Calculated properties

r2SCAN on r2SCAN+rVV10 geometries gives an isolated slab with 6 metal-atom layers built from bulk antipolar Pbca Hf₀.₅Zr₀.₅O₂ in the (001) orientation (indexed on a 10.0 × 5.2 × 5.1 Å cell, Hf and Zr in alternate planes, bare, doped with 2 N for O and 1 O vacancy per 53 Å² cell, dopants in the second cation layer) (remark: the same calculation in r2SCAN+rVV10 missed its lab check; includes a lasting rearrangement of the host; includes a move of the O vacancy to the surface; the doped film is only metastable with the dopants in the middle; includes a lasting rearrangement of the host with the dopants in the middle; includes a rearrangement of a face with the dopants in the middle) a dopant segregation energy ΔE_seg from the middle of the film (negative when favoured) of -0.299 eV per N.